Formula  Symmetry  Theory  Result
Ir3Ge2  Cmcm  r²SCAN  states at the Fermi level 0.30 per eV per atom
AuPd3Sr2Sb4  P-4m2  r²SCAN  colour CIELAB (L*) 70; colour CIELAB (a*) 10; colour CIELAB (b*) 7; colour CIELAB (C*) 12